The band of the rock of CH3 bonded to C (mixed with the N-C stretch of CH3 bonded to N; the lower in wavenumber of 2 such; one mode per cell) at the reacting site after the step Si-H* + Hf(NEtMe)4 → Si-NEtMe* + HfH(NEtMe)3 on H-saturated Si(100)-2×1 (two H per dimer, one on each Si) (1.2 nm² supercell) was studied in r²SCAN+rVV10 (remark: not checked against measurements; this method's intensities are noisy on Si and Ge, and weak ones by twofold or more; the product may have lower forms), where its infrared intensity (per cell, field normal to the surface) equals 26 km/mol. The band of the bend of OH bonded to Si (the 3rd highest in wavenumber of 3 such; 3 modes per cell) at the reacting site before the step Hf-O-H* + ZrCl4 → Hf-O-ZrCl3* + HCl (earlier: HfCl4 binds at O-H and loses Cl as HCl, then H2O replaces the grafted group's Cl with OH, releasing HCl (three times)) on low-cristobalite SiO2(101) (single-silanol coverage: 4.9 nm⁻²) (1.6 nm² supercell) was studied in r²SCAN+rVV10 (remark: not checked against measurements; less sure, as it couples to atoms that were held), where its infrared intensity (per cell, field normal to the surface) equals 45 km/mol.